Simulation summary

Q: What does r2SCAN-D4//ωB97X-D3(BJ) give for the MoOCl2⁻ + O dissociation channel of electron attachment to an isolated MoO2Cl2 molecule (remark: not checked against measurements)?
A: The Eth (thermochemical, 0 K) is 4.49 eV.

Task: estimate the HISS result for O_i in a-InGaZnO4 (at a site where it rests at charge 0 as a peroxide ion, with O bonded to Ga at 1.94 Å, Ga at 2.32 Å, and O bonded to Ga at 1.89 Å, Zn at 2.27 Å, Zn at 2.36 Å, Fermi level at the conduction band minimum, against ½O2) (remark: a learned potential made the glass; not checked against measurements, and a related check on crystals missed; one site in one model).
Answer: E^f (q = 0) 1.04 eV and E^f (q = -2) -2.01 eV